DFT results

Re_Ta in tetragonal Mo1 N1 Ta1 in P4/nmm, no. 129 (1 in 8) was studied in r²SCAN-L, where its electronic density of states near the Fermi level (within about 0.4 eV) equals 0.338 states/eV per atom.
C_i^{0} in trigonal Pd2 Pt1 Te6 in P-3m1, no. 164 (36-atom cell) was studied in DFT (r2SCAN), where its electronic density of states near the Fermi level (within about 0.4 eV) equals 0.419 states/eV per atom.
Sn_Si (6-fold site) in triclinic Au3 Si2 Sr1 in P-1, no. 2 (1 in 8) was studied in hybrid DFT (HSE06), where its electronic density of states near the Fermi level (within about 0.4 eV) equals 0.308 states/eV per atom.
Within DFT (PBEsol), monoclinic Ga2 La2 Ni3 in P2_1/m, no. 11 is found to have an electronic density of states near the Fermi level (within about 0.4 eV) of 0.673 states/eV per atom.